Computed values

Crystal & System & Theory & Remark & Result \\
\hline
zinc-blende SiC (3C, F-43m) containing 4.5×10²⁰ Sb atoms/cm³ in place of 0.926% of the Si atoms & neutral dopants on a regular lattice, r2SCAN cell of the dopant-free crystal, SOC off & LAK on r2SCAN geometries & not checked against measurements & rigid-band E$_F$ − E$_{CBM}$ of the pure host at equal electron concentration 0.295 eV; rigid-band DOS at E$_F$ of the host at the same n-type carrier concentration 2.4e+21 per eV per cm³ \\
ZnO (P63mc) with Hf on 2.78% of the Zn sites (1.2×10²¹ cm⁻³) & periodic array of neutral dopants, at the undoped r2SCAN lattice, no spin-orbit coupling & HSE06 on r2SCAN geometries & not checked against measurements & E$_F$ − E$_C$ 1.717 eV \\
P63mc 4H-SiC with 1.56% substitution of C by Sb (7.6×10²⁰ cm⁻³) & periodic supercell, dopant charge state q = 0, h site next to 4 Si, undoped r2SCAN cell parameters, site point group 3m, SOC not included & LAK on r2SCAN geometries & not checked against measurements; another form is close in energy, and other methods may prefer it; the Fermi level is uncertain & E$_F$ − E$_C$ 0.293 eV \\
zinc-blende SiC (3C, F-43m) containing 4.5×10²⁰ P atoms/cm³ in place of 0.926% of the Si atoms & neutral dopants on a regular lattice, r2SCAN cell of the dopant-free crystal, SOC off & LAK on r2SCAN geometries & not checked against measurements & rigid-band E$_F$ − E$_{CBM}$ of the pure host at equal electron concentration 0.295 eV; rigid-band DOS at E$_F$ of the host at the same n-type carrier concentration 2.4e+21 per eV per cm³ \\
SnO2 (P42/mnm) with F on 1.56% of the O sites (8.6×10²⁰ cm⁻³) & periodic array of neutral dopants, at the undoped r2SCAN lattice, no spin-orbit coupling & LAK on r2SCAN geometries & not checked against measurements & E$_F$ − E$_C$ 1.063 eV \\
zinc-blende SiC (3C, F-43m) containing 7.6×10²⁰ Te atoms/cm³ in place of 1.56% of the Si atoms & neutral dopants on a regular lattice, r2SCAN cell of the dopant-free crystal, SOC off & r2SCAN & not checked against measurements & Fermi level referenced to the CBM in the charged, jellium-compensated undoped cell with as many conduction electrons 0.644 eV \\
InGaZnO$_4$ (space group R3m) doped with 1.4×10²¹ cm⁻³ Sn on 11.1% of the In sites & Ga/Zn layer-ordered crystal, periodic neutral dopants, pristine r2SCAN cell, no SOC & r2SCAN & not checked against measurements & rigid-band E$_F$ − E$_{CBM}$ of the pure host at equal electron concentration 1.338 eV; rigid-band DOS at E$_F$ of the host at the same n-type carrier concentration 2.1e+21 per eV per cm³ \\
In$_2$O$_3$ in the Ia-3 structure with 3.12% substitution of In by Sb (9.5×10²⁰ cm⁻³) & ordered array of neutral impurities, 6 nearest-neighbor O, pure host's r2SCAN lattice, local symmetry -3, spin-orbit coupling neglected & r2SCAN & not checked against measurements; another form is close in energy, and other methods may prefer it; the Fermi level is uncertain & E$_F$ − E$_C$ 1.686 eV \\
In$_2$O$_3$ in the Ia-3 structure with 3.12% substitution of In by Ti (9.5×10²⁰ cm⁻³) & ordered array of neutral impurities, 6 nearest-neighbor O, pure host's r2SCAN lattice, local symmetry 2, spin-orbit coupling neglected & HSE06 on r2SCAN geometries & not checked against measurements; another form is close in energy, and other methods may prefer it & E$_F$ − E$_C$ 1.177 eV \\
β-phase Ga$_2$O$_3$ (C2/m) at a doping level of 1.6×10²¹ cm⁻³ (Ta substituting for 4.17% of the Ga atoms) & r2SCAN cell dimensions of the dopant-free crystal, periodic neutral dopants on 6-coordinate sites with O ligands, spin-orbit effects excluded & r2SCAN & not checked against measurements & E$_F$ − E$_C$ 1.336 eV \\
β-phase Ga$_2$O$_3$ (C2/m) doped on Ga sites to Ti/(Ti + Ga) = 2.5 at.% (9.5×10²⁰ Ti atoms/cm³) & r2SCAN cell dimensions of the dopant-free crystal, periodic neutral dopants on 6-coordinate sites with O ligands, spin-orbit effects excluded & r2SCAN & not checked against measurements; dopant states pin the Fermi level, so the carrier count is an estimate & E$_F$ − E$_C$ 0.331 eV \\
ZnO (space group P63mc) doped with 2.6×10²¹ cm⁻³ Lu (6.25% of the Zn sublattice) & neutral dopants on a regular lattice, r2SCAN cell of the dopant-free crystal, SOC off & TASK on r2SCAN geometries & not checked against measurements & rigid-band E$_F$ − E$_{CBM}$ of the pure host at equal electron concentration 1.711 eV; rigid-band DOS at E$_F$ of the host at the same n-type carrier concentration 3.2e+21 per eV per cm³ \\
F-43m phase of InAs with Si-for-In substitution at 6.25% of the In positions (doping level 1.1×10²¹ cm⁻³) & periodic dopant array, charge state q = 0, cell fixed to the undoped r2SCAN+rVV10 lattice, no SOC & LAK on r2SCAN geometries & not checked against measurements; the sampled k-points may miss some valleys & Fermi level referenced to the CBM in the charged, jellium-compensated undoped cell with as many conduction electrons 1.318 eV \\
4H-SiC:N (P63mc, [N] = 1.3×10²¹ cm⁻³, 2.78% of C sites) & periodic supercell, dopant charge state q = 0, h site next to 4 Si, undoped r2SCAN cell parameters, site point group 3m, SOC not included & LAK on r2SCAN geometries & not checked against measurements; another form is close in energy, and other methods may prefer it & rigid-band E$_F$ − E$_{CBM}$ of the pure host at equal electron concentration 0.370 eV; rigid-band DOS at E$_F$ of the host at the same n-type carrier concentration 7.9e+21 per eV per cm³ \\
β-Ga2O3 (C2/m) with F on 5.56% of the O sites (3.2×10²¹ cm⁻³) & periodic array of neutral dopants, site beside 3 Ga (1 of them tetrahedral), at the undoped r2SCAN lattice, site symmetry m, no spin-orbit coupling & HSE06 on r2SCAN geometries & not checked against measurements; another form is close in energy, and other methods may prefer it & Fermi level referenced to the CBM in the charged, jellium-compensated undoped cell with as many conduction electrons 2.039 eV \\
InGaZnO$_4$ (space group R3m) doped with 1.4×10²¹ cm⁻³ W on 11.1% of the Zn sites & crystalline, separate Ga and Zn layers, periodic dopants (q = 0, site sym. m), undoped r2SCAN cell, w/o SOC & LAK on r2SCAN geometries & not checked against measurements & Fermi level referenced to the CBM in the charged, jellium-compensated undoped cell with as many conduction electrons 1.854 eV \\